Relaxed structures from a DFT study of interstitial O near the interface of amorphous SiO2 on amorphous InGaZnO4

They can include metastable forms and reference structures, such as a clean host or a free molecule. Learned potentials proposed many of the starting structures, and made any amorphous part.

A periodic cell (Ga20In20O151Si35Zn20, charge +1, net moment 1 μB), relaxed in r2SCAN:
246
Lattice="11 0 0 0 11 0 0 0 26.3236" pbc="T T T"
Si 9.322 10.098 0.111
O 4.734 10.299 0.107
O 7.628 9.986 0.179
O 6.723 1.911 0.424
O 9.768 0.566 0.464
O 1.557 7.489 0.526
Zn 8.841 2.162 0.63
O 4.636 3.771 0.594
Zn 0.463 5.799 0.574
Ga 6.284 0.173 0.722
O 2.155 2.512 0.735
O 2.075 10.425 0.818
In 5.416 5.819 0.929
O 9.56 6.034 1.009
O 6.657 7.489 1.173
O 10.012 9.054 1.177
In 8.653 7.586 1.914
Ga 0.932 8.762 1.884
Zn 3.022 3.898 1.961
In 1.903 1.022 2.197
O 9.083 3.254 2.197
O 1.095 4.761 2.193
O 6.071 10.819 2.491
O 4.327 5.444 2.687
Zn 4.624 9.413 2.656
O 2.72 8.488 2.827
Ga 10.722 3.648 2.873
O 10.981 7.518 3.095
O 6.034 2.89 3.162
O 0.745 10.281 3.154
O 3.521 10.96 3.322
O 0.511 2.072 3.375
O 3.187 2.568 3.431
Zn 7.889 2.532 3.489
Zn 3.691 7.032 3.73
O 8.193 8.577 3.688
Ga 5.589 4.557 3.779
Zn 7.431 10.321 3.837
O 7.051 5.677 3.919
Zn 0.845 5.951 3.868
In 5.055 1.245 3.977
Ga 2.269 9.859 4.149
O 8.593 0.85 4.216
O 5.152 8.273 4.228
O 10.394 4.586 4.502
In 10.673 0.632 4.653
Zn 6.857 7.455 4.845
In 9.995 8.209 4.805
O 2.443 6.184 4.936
Ga 2.57 2.242 5.141
O 6.198 10.941 5.263
O 1.784 0.59 5.408
O 4.805 4.632 5.45
In 8.43 4.994 5.389
O 7.342 3.182 5.549
O 2.668 9.039 5.716
O 10.586 9.879 5.792
O 4.28 1.94 5.903
O 8.631 7.006 5.893
Zn 5.052 9.374 5.918
O 0.223 7.052 6.146
In 7.957 1.255 6.314
O 10.144 1.905 6.292
O 1.906 3.585 6.272
Zn 10.907 3.7 6.295
Ga 3.181 5.004 6.254
Ga 1.934 7.548 6.517
Ga 5.68 3.522 6.696
O 6.252 7.993 6.864
O 9.499 4.81 7.296
In 2.022 10.526 7.252
O 3.01 6.371 7.455
Ga 10.035 6.668 7.536
O 4.275 10.203 7.532
O 8.183 10.558 7.501
Ga 4.535 1.025 7.622
O 6.185 1.848 7.571
O 6.672 4.918 7.588
Zn 10.056 9.879 7.662
Ga 7.542 8.864 7.838
O 4.067 3.918 7.909
Zn 5.772 6.602 8.214
O 1.652 8.65 8.216
O 2.791 1.298 8.258
Zn 10.418 1.704 8.296
O 9.229 8.169 8.325
O 8.541 2.241 8.438
Ga 2.441 3.082 8.448
O 0.356 0.033 8.473
Ga 8.04 4.053 8.551
O 0.612 3.283 8.735
O 0.377 6.214 8.847
Ga 6.896 1.444 9.338
O 4.439 7.667 9.337
In 2.342 6.965 9.406
O 6.834 9.105 9.543
O 5.089 0.761 9.664
Ga 10.857 4.681 9.689
In 4.772 9.675 9.655
Zn 4.882 4.103 9.818
O 6.66 3.302 9.873
O 9.018 4.835 9.942
Zn 1 9.629 9.959
O 6.481 6.165 10.246
O 3.148 3.12 10.28
O 3.636 5.648 10.63
O 2.891 10.132 10.72
O 7.77 0.678 10.797
In 8.402 9.539 10.804
O 10.353 10.222 10.826
In 3.171 1.162 10.891
Ga 4.998 6.907 11.024
O 1.486 7.984 11.14
Ga 8.015 5.81 11.204
O 0.642 4.968 11.348
O 9.847 2.512 11.408
In 7.805 2.694 11.637
Zn 2.535 4.37 11.636
Ga 10.558 0.84 11.696
O 9.033 7.269 11.664
O 1.278 1.464 11.906
O 4.804 8.523 11.97
In 0.145 6.9 12.339
O 5.865 2.472 12.423
Zn 10.729 3.783 12.628
O 7.752 4.596 12.57
In 2.722 8.937 12.72
O 7.588 9.42 12.714
O 5.117 5.652 12.752
O 3.651 1.13 12.986
O 9.909 0.08 13.349
Zn 7.9 0.218 13.492
Si 5.149 1.488 13.523
O 2.532 4.311 13.532
Zn 8.527 7.907 13.542
Ga 5.778 9.172 13.485
O 5.951 0.064 13.597
O 4.38 6.369 13.594
O 2.007 6.985 13.611
O 10.323 5.461 13.665
O 10.417 8.418 13.668
O 1.347 10.248 13.796
In 1.787 1.505 13.967
O 8.208 2.111 14.028
Si 10.785 9.913 14.129
O 10.905 2.618 14.161
In 6.591 3.765 14.219
Si 2.848 5.727 14.197
O 6.705 7.847 14.475
O 4.068 9.225 14.466
O 5.231 2.351 14.864
Si 9.511 2.501 14.971
Si 9.787 5.42 15.183
O 6.273 5.331 15.399
O 8.657 6.59 15.387
O 9.038 3.996 15.459
Si 7.004 6.714 15.616
O 10.303 10.044 15.677
O 3.158 5.745 15.757
O 2.16 1.884 15.881
Si 4.064 9.634 16.066
O 9.71 1.54 16.24
O 0.034 5.572 16.181
O 5.36 10.572 16.275
O 2.736 10.413 16.541
O 7.864 10.766 16.53
Si 9.461 10.996 16.68
O 4.272 8.355 17.015
Si 2.466 0.928 17.12
O 4.332 3.734 17.088
O 6.659 7.248 17.094
Si 3.487 5.088 17.204
Si 6.466 0.186 17.264
O 6.279 1.791 17.409
Si 0.506 5.449 17.718
O 2.009 4.849 17.846
Si 5.26 7.433 17.904
O 3.763 1.374 17.999
Si 4.914 2.507 17.955
O 4.404 6.078 18.104
O 1.233 0.935 18.16
O 9.929 10.723 18.189
O 0.49 6.96 18.303
O 10.465 4.516 18.529
O 6.392 10.551 18.751
Si 10.922 0.686 19.045
O 10.055 2.026 19.311
O 5.727 8.076 19.32
O 5.292 3.062 19.433
O 2.539 8.074 19.602
Si 1.083 7.368 19.74
Si 10.29 3.535 19.805
Si 5.815 9.598 19.914
O 4.278 9.926 20.326
O 0.338 0.023 20.445
O 3.103 4.057 20.469
O 0.102 8.403 20.498
O 1.257 6.028 20.615
O 0.631 3.503 20.694
Si 4.678 3.836 20.696
O 9.061 4.059 20.737
O 5.306 5.32 20.893
Si 3.287 8.775 20.869
Si 1.734 4.579 21.121
Si 0.586 9.712 21.338
O 6.665 9.764 21.269
O 4.033 7.608 21.724
O 2.143 9.506 21.746
O 4.916 2.98 22.045
Si 5.015 6.376 22.084
Si 8.784 3.938 22.325
O 6.465 6.957 22.457
O 7.496 3.015 22.59
O 1.886 4.704 22.719
O 10.78 9.852 22.707
Si 6.7 10.348 22.799
O 6.02 0.812 22.901
O 8.89 8.03 22.868
Si 6.059 2.409 23.028
O 10.132 3.397 23.031
O 8.52 5.393 23.057
O 8.28 10.589 23.117
Si 7.844 6.873 23.25
O 4.36 5.537 23.336
Si 9.405 9.48 23.42
Si 2.909 5.046 23.907
O 6.034 9.351 23.861
O 5.722 2.868 24.549
Si 10.561 3.424 24.598
O 2.364 6.337 24.741
O 0.729 2.334 24.836
O 2.961 3.686 24.803
O 7.579 6.926 24.861
O 9.698 9.444 25.001
O 2.986 0.914 25.145
O 2.835 9.082 25.084
O 10.905 4.918 25.183
Si 2.238 2.36 25.44
O 9.128 3.167 25.356
In 8.709 5.265 25.653
Si 2.757 7.571 25.715
In 6.192 8.455 25.658
Si 3.141 10.467 25.911
Si 5.933 3.219 26.109
O 4.312 7.287 26.198
O 6.869 4.557 26.315

A periodic cell (Ga20In20O151Si35Zn20, charge +1, net moment 1 μB), relaxed in r2SCAN:
246
Lattice="11 0 0 0 11 0 0 0 26.3236" pbc="T T T"
Si 9.321 10.096 0.099
O 4.756 10.294 0.058
O 7.63 9.977 0.191
O 9.778 0.565 0.429
O 6.72 1.895 0.424
Zn 0.469 5.796 0.533
O 1.556 7.492 0.517
Zn 8.842 2.153 0.573
O 4.648 3.763 0.573
Ga 6.276 0.157 0.741
O 2.164 2.521 0.714
O 2.107 10.433 0.824
In 5.408 5.801 0.936
O 9.567 6.044 0.955
O 6.633 7.481 1.148
O 10.013 9.058 1.168
In 8.635 7.583 1.845
Ga 0.915 8.745 1.882
Zn 3.001 3.884 1.967
O 9.026 3.296 2.112
In 1.902 1.031 2.187
O 1.068 4.761 2.163
O 6.041 10.774 2.505
O 4.287 5.417 2.688
Zn 4.615 9.374 2.717
Ga 10.669 3.655 2.802
O 2.727 8.465 2.839
O 10.962 7.52 3.091
O 0.716 10.253 3.148
O 0.406 2.041 3.249
O 5.953 2.842 3.167
O 3.513 10.94 3.344
O 3.111 2.536 3.434
Zn 7.825 2.561 3.382
O 8.128 8.545 3.611
Ga 5.521 4.505 3.809
Zn 0.808 5.935 3.833
Zn 3.654 6.988 3.754
Zn 7.449 10.314 3.824
O 6.994 5.616 3.876
In 5.047 1.19 4.042
O 8.512 0.915 4.149
Ga 2.243 9.858 4.136
O 5.12 8.223 4.321
O 10.326 4.597 4.427
In 10.598 0.65 4.58
Zn 6.832 7.403 4.773
In 9.906 8.218 4.761
O 2.38 6.167 4.96
Ga 2.53 2.205 5.163
O 6.246 10.875 5.311
O 1.665 0.567 5.384
In 8.372 4.957 5.372
O 4.745 4.591 5.472
O 7.256 3.192 5.574
O 2.555 9.05 5.716
O 10.063 9.99 5.737
O 8.523 6.985 5.839
O 4.203 1.803 5.914
Zn 5.111 9.296 6.019
O 0.125 7.13 6.113
O 10.094 1.926 6.222
O 1.812 3.578 6.197
Zn 10.856 3.721 6.189
In 7.915 1.254 6.278
Ga 3.128 4.967 6.334
Ga 1.874 7.508 6.425
Ga 5.62 3.549 6.791
O 6.169 7.958 7.137
In 1.995 10.539 7.244
O 9.485 4.812 7.261
O 2.941 6.429 7.46
Ga 9.933 6.693 7.485
O 6.139 1.864 7.585
O 4.245 10.111 7.581
Ga 4.545 0.943 7.686
O 6.614 4.9 7.711
Zn 9.92 9.964 7.662
O 3.939 3.921 7.84
O 7.909 10.719 7.849
Ga 7.453 8.885 8.036
O 2.775 1.245 8.241
Zn 10.462 1.781 8.225
O 1.513 8.723 8.189
O 9.182 8.232 8.264
O 0.278 0.061 8.42
O 8.584 2.238 8.368
Ga 2.474 3.031 8.518
Zn 5.724 6.516 8.491
Ga 7.974 3.989 8.602
O 0.275 6.268 8.796
O 0.657 3.282 8.853
Ga 7.095 1.189 9.205
In 2.182 7.123 9.345
Ga 10.779 4.734 9.616
O 5.13 0.635 9.661
O 4.292 7.496 9.672
In 4.779 9.536 9.703
O 6.831 8.968 9.781
O 6.796 3.094 9.918
O 8.953 4.907 9.892
Zn 0.873 9.65 9.941
O 3.171 2.845 10.329
O 2.768 5.255 10.322
Zn 5.029 3.359 10.446
O 6.421 6.165 10.49
O 4.046 5.187 10.653
O 2.864 9.991 10.726
O 7.755 0.572 10.829
O 10.349 10.306 10.9
In 3.158 0.944 10.989
In 8.405 9.536 11.03
O 1.357 8.016 11.123
Ga 8.035 5.816 11.243
O 9.767 2.489 11.423
O 0.386 4.924 11.368
Ga 4.989 6.818 11.408
Zn 1.858 3.658 11.562
O 9.005 7.307 11.726
Ga 10.575 0.892 11.829
In 7.737 2.479 11.769
O 1.288 1.658 11.946
O 4.824 8.542 12.103
O 5.642 2.508 12.243
In 0.183 6.88 12.383
O 7.735 4.521 12.556
Zn 10.235 3.913 12.652
In 2.719 8.883 12.75
O 4.643 5.677 13.03
O 7.658 9.487 12.992
O 3.579 1.101 13.083
O 2.254 6.791 13.325
O 9.97 0.088 13.439
O 2.5 4.079 13.371
Si 5.09 1.546 13.497
O 5.949 0.172 13.595
Ga 5.799 9.223 13.587
O 10.187 5.561 13.698
Zn 8.581 7.879 13.651
O 10.482 8.402 13.724
O 1.415 10.205 13.735
Si 3.159 5.521 13.814
Zn 7.938 0.196 13.911
In 6.109 4.226 13.928
In 1.865 2.003 14.049
O 8.207 2.112 14.044
O 10.836 2.743 14.129
Si 10.885 9.91 14.151
O 6.627 7.695 14.387
O 4.093 9.214 14.524
O 5.177 2.565 14.715
Si 9.469 2.572 14.999
Si 9.755 5.482 15.255
O 3.459 5.541 15.408
O 8.661 6.689 15.484
O 9.073 4.049 15.561
O 6.399 5.29 15.588
Si 6.998 6.745 15.659
O 10.423 10.054 15.717
O 2.112 2.058 16.013
O 0.059 5.694 16.15
Si 4.058 9.706 16.088
O 9.753 1.568 16.226
O 5.411 10.585 16.24
O 7.923 10.786 16.405
O 2.754 10.557 16.481
Si 9.535 0.022 16.655
Si 3.618 5.078 16.964
O 6.627 7.458 17.049
O 4.436 3.709 17.05
O 4.196 8.495 17.131
Si 6.534 0.168 17.227
Si 2.475 1.018 17.168
O 6.329 1.762 17.4
O 2.123 4.924 17.588
Si 0.619 5.508 17.645
O 4.457 6.106 17.902
Si 5.234 7.511 17.885
O 3.802 1.411 18.03
Si 4.987 2.514 17.959
O 1.264 0.918 18.23
O 9.908 10.771 18.192
O 0.621 6.999 18.28
O 10.621 4.551 18.492
O 6.499 10.479 18.689
Si 10.912 0.715 19.065
O 10.074 2.081 19.284
O 5.716 8.056 19.341
O 5.384 3.093 19.423
O 2.637 8.109 19.615
Si 1.193 7.383 19.729
Si 10.35 3.588 19.766
Si 5.883 9.591 19.894
O 4.364 9.982 20.321
O 3.127 3.973 20.412
O 0.258 0.035 20.476
O 0.197 8.397 20.499
O 1.375 6.018 20.562
O 0.662 3.511 20.692
Si 4.709 3.849 20.669
O 9.12 4.137 20.691
O 5.234 5.374 20.858
Si 3.355 8.848 20.875
Si 1.796 4.56 21.089
O 6.749 9.769 21.237
Si 0.622 9.728 21.338
O 2.198 9.614 21.703
O 4.068 7.689 21.772
O 4.968 3.019 22.03
Si 5.021 6.417 22.077
Si 8.83 3.97 22.276
O 6.498 6.95 22.408
O 7.544 3.037 22.525
O 1.955 4.708 22.683
O 10.847 9.803 22.731
O 8.91 8.035 22.848
Si 6.768 10.364 22.767
O 6.084 0.829 22.851
Si 6.117 2.427 22.994
O 10.17 3.414 22.986
O 8.551 5.405 23.044
O 8.349 10.607 23.083
Si 7.86 6.883 23.229
O 4.393 5.577 23.344
Si 9.443 9.473 23.409
O 6.104 9.364 23.828
Si 2.942 5.058 23.897
O 5.788 2.872 24.523
Si 10.58 3.424 24.558
O 2.364 6.337 24.73
O 0.752 2.341 24.803
O 2.989 3.691 24.782
O 7.575 6.927 24.837
O 9.692 9.425 24.996
O 2.998 0.917 25.132
O 2.835 9.085 25.077
O 10.914 4.915 25.152
O 9.139 3.157 25.299
Si 2.257 2.369 25.42
In 8.708 5.25 25.612
In 6.178 8.457 25.632
Si 2.758 7.573 25.707
Si 3.155 10.471 25.9
Si 5.951 3.212 26.095
O 4.309 7.278 26.189
O 6.885 4.548 26.318

A periodic cell (Ga20In20O151Si35Zn20, charge +1, net moment 1 μB), relaxed in r2SCAN:
246
Lattice="11 0 0 0 11 0 0 0 26.3236" pbc="T T T"
Si 9.337 10.063 0.122
O 4.762 10.272 0.073
O 7.644 9.953 0.173
O 6.746 1.882 0.389
O 9.788 0.532 0.465
O 1.553 7.465 0.5
Zn 8.859 2.131 0.593
O 4.667 3.736 0.566
Zn 0.468 5.765 0.578
Ga 6.306 0.149 0.703
O 2.179 2.495 0.712
O 2.104 10.415 0.786
In 5.416 5.789 0.893
O 9.557 6.002 0.98
O 6.627 7.479 1.165
O 10.009 9.018 1.198
In 8.629 7.544 1.874
Ga 0.933 8.692 1.887
Zn 3.027 3.86 1.952
In 1.922 0.987 2.167
O 9.074 3.196 2.182
O 1.093 4.713 2.189
O 6.101 10.773 2.469
Zn 4.665 9.345 2.619
O 4.327 5.394 2.655
Ga 10.724 3.578 2.838
O 2.756 8.431 2.787
O 6.056 2.827 3.137
O 0.009 7.45 3.088
O 0.773 10.216 3.131
O 0.498 1.993 3.324
O 3.558 10.908 3.261
O 3.195 2.516 3.419
Zn 7.907 2.433 3.478
Ga 5.584 4.492 3.737
Zn 3.708 6.98 3.708
O 8.196 8.512 3.668
Zn 7.446 10.261 3.819
In 5.067 1.19 3.945
O 7.052 5.604 3.875
Zn 0.835 5.87 3.897
Ga 2.314 9.817 4.099
O 8.619 0.768 4.228
O 5.181 8.214 4.214
O 10.382 4.489 4.473
In 10.703 0.556 4.636
Zn 6.86 7.382 4.812
In 9.988 8.15 4.776
O 2.472 6.132 4.939
Ga 2.603 2.2 5.149
O 6.209 10.885 5.238
In 8.43 4.889 5.316
O 1.819 0.534 5.366
O 4.829 4.565 5.418
O 7.356 3.066 5.545
O 2.755 8.996 5.65
O 8.605 6.91 5.847
O 10.634 9.793 5.783
O 4.326 1.868 5.89
Zn 5.056 9.391 5.887
O 0.217 6.909 6.045
O 1.878 3.57 6.181
In 7.988 1.136 6.345
O 10.188 1.788 6.308
Zn 10.904 3.596 6.267
Ga 3.216 4.922 6.275
Ga 1.931 7.496 6.375
Ga 5.674 3.365 6.625
O 6.205 7.981 6.892
O 9.474 4.702 7.241
In 2.008 10.472 7.214
O 3.156 6.443 7.398
Ga 9.989 6.569 7.437
O 8.203 10.408 7.494
O 6.176 1.702 7.599
O 4.264 10.09 7.611
Ga 4.509 0.925 7.679
O 6.57 4.67 7.708
Zn 10.089 9.728 7.664
O 3.996 3.828 7.812
Zn 4.915 7.1 7.937
Ga 7.524 8.748 7.949
O 1.501 8.579 7.958
O 2.748 1.262 8.155
Zn 10.446 1.611 8.328
O 9.224 8.035 8.291
O 8.563 2.117 8.414
Ga 2.437 3.025 8.537
Ga 8.075 3.928 8.526
O 0.36 10.924 8.517
O 0.375 6.114 8.727
O 0.576 3.236 8.78
Ga 6.888 1.409 9.355
Zn 5.362 4.441 9.384
In 2.048 7.192 9.382
O 4.154 7.674 9.635
O 5.027 0.718 9.721
Ga 10.759 4.672 9.656
O 6.829 9.019 9.657
O 8.921 4.955 9.847
O 3.452 5.201 9.774
O 6.759 3.205 9.941
In 4.782 9.634 9.861
Zn 0.932 9.928 10.176
O 3.026 3.058 10.333
O 6.155 5.975 10.577
O 7.609 0.622 10.845
O 2.852 10.216 10.869
O 3.123 5.798 10.956
In 8.354 9.622 10.986
O 10.268 10.475 10.958
In 3.352 1.208 11.107
O 1.271 8.155 11.108
Ga 7.899 5.812 11.194
O 0.366 4.988 11.377
O 9.68 2.562 11.45
Ga 4.801 6.773 11.493
Zn 1.873 3.797 11.667
O 8.886 7.305 11.675
In 7.633 2.548 11.825
Ga 10.552 1.024 11.947
O 1.284 1.755 12.026
O 4.785 8.562 12.085
O 5.618 2.477 12.387
In 0.136 6.944 12.385
O 7.714 4.576 12.587
Zn 10.141 3.995 12.673
In 2.689 9.004 12.803
O 7.599 9.524 12.937
O 4.573 5.719 13.132
O 3.555 1.123 13.219
O 2.201 6.894 13.357
O 9.911 0.148 13.508
O 2.411 4.176 13.495
Si 5.078 1.553 13.646
Zn 8.498 7.884 13.587
Ga 5.767 9.235 13.6
O 5.914 0.157 13.727
O 10.168 5.628 13.723
O 10.384 8.457 13.686
O 1.339 10.237 13.784
Zn 7.898 0.219 13.925
In 6.015 4.225 13.924
Si 3.089 5.619 13.903
In 1.822 2.083 14.112
O 8.151 2.146 14.086
O 10.77 2.78 14.126
Si 10.809 9.939 14.182
O 6.603 7.723 14.382
O 4.061 9.229 14.55
O 5.14 2.579 14.857
Si 9.422 2.605 15.025
Si 9.723 5.529 15.278
O 3.378 5.66 15.495
O 8.618 6.721 15.504
O 9.058 4.089 15.591
O 6.359 5.309 15.569
Si 6.958 6.761 15.658
O 10.361 10.046 15.752
O 2.032 2.106 16.078
Si 4.017 9.728 16.117
O 9.728 1.587 16.241
O 0.025 5.752 16.178
O 5.372 10.589 16.305
O 7.886 10.814 16.437
O 2.721 10.602 16.484
Si 9.496 0.046 16.682
Si 3.562 5.131 17.027
O 6.561 7.481 17.037
O 4.381 3.764 17.084
Si 2.442 1.05 17.201
O 4.128 8.509 17.154
Si 6.504 0.201 17.261
O 6.301 1.796 17.405
O 2.07 4.95 17.65
Si 0.573 5.551 17.675
Si 5.189 7.543 17.903
O 3.78 1.447 18.041
Si 4.961 2.555 17.956
O 4.411 6.141 17.974
O 9.882 10.798 18.217
O 1.254 0.915 18.285
O 0.595 7.038 18.319
O 10.563 4.595 18.51
O 6.49 10.536 18.734
Si 10.886 0.733 19.096
O 10.055 2.106 19.299
O 5.702 8.098 19.344
O 5.385 3.124 19.419
O 2.631 8.143 19.647
Si 10.329 3.615 19.775
Si 1.189 7.41 19.761
Si 5.882 9.62 19.919
O 3.127 3.987 20.412
O 4.369 10.01 20.369
O 0.219 0.057 20.513
O 0.193 8.418 20.539
O 1.385 6.044 20.589
O 0.655 3.538 20.68
Si 4.709 3.87 20.666
O 9.112 4.159 20.719
O 5.229 5.396 20.863
Si 3.352 8.876 20.908
Si 1.796 4.574 21.088
O 6.765 9.764 21.256
Si 0.615 9.754 21.368
O 2.194 9.648 21.729
O 4.069 7.708 21.797
O 4.976 3.029 22.02
Si 5.019 6.429 22.088
Si 8.835 3.969 22.301
O 6.502 6.949 22.426
O 7.553 3.031 22.54
O 1.956 4.687 22.684
O 6.086 0.828 22.845
O 10.847 9.819 22.765
Si 6.767 10.36 22.784
O 8.917 8.03 22.868
Si 6.117 2.426 22.985
O 10.176 3.412 23.004
O 8.553 5.398 23.086
O 8.342 10.594 23.136
Si 7.862 6.882 23.248
O 4.395 5.573 23.347
Si 9.449 9.465 23.44
O 6.079 9.37 23.838
Si 2.945 5.045 23.893
O 5.779 2.868 24.511
Si 10.596 3.407 24.574
O 2.363 6.327 24.715
O 0.768 2.321 24.803
O 2.998 3.683 24.787
O 7.578 6.928 24.856
O 9.723 9.396 25.022
O 3.027 0.906 25.119
O 2.848 9.067 25.059
O 10.931 4.896 25.176
O 9.16 3.136 25.323
Si 2.275 2.351 25.415
In 8.728 5.241 25.606
In 6.183 8.449 25.633
Si 2.756 7.557 25.692
Si 3.165 10.454 25.882
Si 5.967 3.198 26.079
O 4.311 7.265 26.175
O 6.897 4.538 26.298

A periodic cell (Ga20In20O151Si35Zn20, charge +2), relaxed in r2SCAN:
246
Lattice="11 0 0 0 11 0 0 0 26.3236" pbc="T T T"
O 6.868 4.553 0.014
Si 9.31 10.108 0.107
O 7.615 9.993 0.177
O 4.672 10.288 0.246
O 6.707 1.915 0.437
O 9.749 0.57 0.506
O 4.627 3.783 0.613
Zn 0.467 5.797 0.578
O 1.555 7.481 0.55
Ga 6.275 0.176 0.734
Zn 8.822 2.169 0.655
O 2.121 2.526 0.754
O 1.991 10.416 0.829
In 5.429 5.825 0.941
O 9.568 6.016 1.05
O 6.701 7.476 1.19
O 10.005 9.057 1.166
Ga 0.911 8.803 1.873
Zn 3.022 3.917 1.953
In 8.691 7.586 1.969
In 1.847 1.041 2.2
O 9.098 3.233 2.238
O 1.091 4.782 2.227
O 6.086 10.867 2.515
Zn 4.574 9.475 2.566
O 4.335 5.479 2.701
O 2.655 8.523 2.838
Ga 10.719 3.679 2.921
O 10.923 7.561 3.124
O 6.058 2.947 3.19
O 0.708 10.334 3.173
O 3.487 10.996 3.289
O 3.213 2.608 3.425
O 0.545 2.13 3.477
Zn 7.895 2.547 3.537
Zn 3.667 7.075 3.695
O 8.194 8.6 3.749
Ga 5.591 4.607 3.799
In 5.031 1.288 3.931
Zn 0.822 5.997 3.861
Zn 7.398 10.343 3.89
O 7.062 5.728 3.976
O 5.123 8.334 4.152
Ga 2.245 9.899 4.156
O 8.588 0.86 4.268
O 10.357 4.636 4.54
In 10.672 0.644 4.703
Zn 6.802 7.507 4.818
O 2.425 6.236 4.933
In 9.991 8.251 4.872
Ga 2.555 2.29 5.113
O 6.122 10.984 5.265
O 1.823 0.624 5.412
O 4.809 4.703 5.468
In 8.405 5.061 5.463
O 7.337 3.215 5.597
O 2.723 9.064 5.712
O 10.811 9.857 5.828
O 4.297 2.018 5.89
Zn 4.971 9.397 5.868
O 8.639 7.082 6.043
Ga 3.164 5.039 6.24
O 0.217 7.063 6.199
O 10.134 1.928 6.332
O 1.896 3.618 6.263
Zn 10.894 3.728 6.305
In 7.936 1.294 6.361
Ga 1.938 7.579 6.494
Ga 5.653 3.532 6.689
O 6.195 7.999 6.794
O 8.31 10.411 7.117
In 2.014 10.546 7.241
O 9.475 4.819 7.348
O 3.007 6.401 7.453
O 4.287 10.23 7.533
Ga 4.53 1.047 7.553
O 6.173 1.856 7.639
O 6.651 4.927 7.613
Ga 10.024 6.696 7.593
Ga 7.537 8.87 7.705
Zn 10.11 9.878 7.661
O 4.045 3.937 7.899
O 2.811 1.309 8.242
Zn 5.731 6.616 8.152
O 1.645 8.676 8.218
Zn 10.405 1.723 8.325
Ga 2.428 3.084 8.431
O 0.368 0.069 8.488
O 8.506 2.199 8.491
O 9.197 8.206 8.466
Ga 8.024 4.043 8.562
O 0.604 3.301 8.718
O 0.347 6.234 8.903
O 4.459 7.695 9.314
In 2.338 6.992 9.392
O 6.882 9.361 9.381
Ga 6.83 1.482 9.475
In 4.795 9.704 9.629
Ga 10.861 4.669 9.718
O 5.078 0.782 9.761
Zn 4.85 4.081 9.771
O 6.642 3.366 9.914
O 9.014 4.769 9.992
Zn 1.032 9.651 9.971
O 6.597 6.377 10.226
O 3.133 3.116 10.267
O 3.682 5.647 10.561
In 8.549 9.122 10.611
O 2.904 10.128 10.71
O 10.328 10.195 10.75
O 7.792 0.816 10.95
In 3.184 1.161 10.9
Ga 5.03 6.928 10.988
O 1.511 7.98 11.146
Ga 8.038 5.829 11.202
O 0.706 4.955 11.348
O 9.935 2.537 11.38
Ga 10.55 0.812 11.637
Zn 2.61 4.382 11.63
O 9.151 7.229 11.608
In 7.893 2.845 11.658
O 1.288 1.4 11.904
O 4.784 8.49 11.979
In 0.223 6.855 12.366
O 5.898 2.52 12.47
O 7.554 9.292 12.471
Zn 10.896 3.726 12.643
O 7.698 4.705 12.613
O 5.018 5.596 12.603
In 2.748 8.953 12.713
Zn 7.891 0.207 12.938
O 3.692 1.12 12.99
O 9.894 0.038 13.268
Ga 5.805 9.164 13.445
O 6.016 0.039 13.509
Si 5.202 1.46 13.512
O 2.54 4.284 13.521
Zn 8.547 7.952 13.513
O 4.5 6.226 13.643
O 2.11 6.954 13.584
O 10.431 8.388 13.64
O 10.354 5.411 13.654
O 1.337 10.221 13.794
O 8.241 2.09 13.897
In 1.808 1.428 13.968
Si 10.761 9.901 14.094
O 10.937 2.561 14.168
Si 2.901 5.678 14.206
In 6.699 3.704 14.315
O 4.098 9.237 14.449
O 6.781 7.906 14.474
O 5.307 2.285 14.885
Si 9.503 2.431 14.904
Si 9.783 5.363 15.164
O 6.227 5.377 15.301
O 8.991 3.94 15.382
O 8.658 6.535 15.37
Si 7.019 6.729 15.592
O 10.254 10.02 15.627
O 2.249 1.889 15.847
O 3.175 5.725 15.764
Si 4.081 9.639 16.056
O 9.648 1.499 16.195
O 0.012 5.474 16.183
O 5.362 10.593 16.268
O 2.745 10.411 16.527
O 7.85 10.703 16.627
Si 9.438 10.957 16.669
O 4.292 8.35 16.991
Si 2.494 0.934 17.104
O 4.362 3.731 17.092
O 6.659 7.217 17.078
Si 3.495 5.073 17.221
Si 6.453 0.179 17.297
O 6.292 1.795 17.419
Si 0.495 5.388 17.724
O 2.014 4.822 17.841
Si 5.265 7.429 17.899
O 3.778 1.368 18.004
Si 4.926 2.503 17.976
O 1.235 0.989 18.104
O 4.404 6.078 18.108
O 9.99 10.688 18.149
O 0.453 6.904 18.295
O 10.477 4.441 18.54
O 6.309 10.579 18.792
Si 10.959 0.661 19.015
O 10.059 1.967 19.336
O 5.729 8.078 19.309
O 5.284 3.058 19.454
O 2.492 8.011 19.612
Si 1.025 7.325 19.741
Si 10.3 3.476 19.829
Si 5.757 9.591 19.936
O 4.21 9.875 20.33
O 0.433 10.974 20.382
O 3.103 4.102 20.479
O 0.047 8.374 20.485
O 1.175 5.988 20.628
O 0.643 3.451 20.72
Si 4.672 3.836 20.716
O 9.063 4.009 20.745
O 5.342 5.3 20.924
Si 3.24 8.71 20.88
Si 1.715 4.563 21.14
Si 0.562 9.677 21.318
O 6.587 9.752 21.306
O 4.016 7.558 21.722
O 2.095 9.408 21.781
O 4.882 2.972 22.063
Si 5.019 6.355 22.107
Si 8.768 3.916 22.329
O 6.45 6.972 22.498
O 7.471 3.006 22.602
O 1.88 4.702 22.737
O 10.715 9.899 22.651
Si 6.638 10.342 22.831
O 5.973 0.812 22.933
O 8.884 8.031 22.88
Si 6.03 2.408 23.044
O 8.512 5.384 23.038
O 10.11 3.379 23.053
O 8.218 10.577 23.142
Si 7.849 6.861 23.252
O 4.363 5.516 23.36
Si 9.376 9.496 23.41
Si 2.908 5.032 23.924
O 5.965 9.37 23.918
O 5.703 2.879 24.565
Si 10.548 3.414 24.613
O 2.952 3.67 24.82
O 2.376 6.318 24.777
O 0.714 2.322 24.852
O 7.601 6.913 24.87
O 9.702 9.485 24.99
O 2.83 9.074 25.119
O 2.976 0.904 25.195
O 10.895 4.912 25.196
O 9.121 3.166 25.387
Si 2.221 2.353 25.457
In 8.711 5.266 25.684
Si 2.761 7.56 25.743
In 6.224 8.427 25.672
Si 3.104 10.454 25.957
Si 5.92 3.224 26.122
O 4.32 7.294 26.234
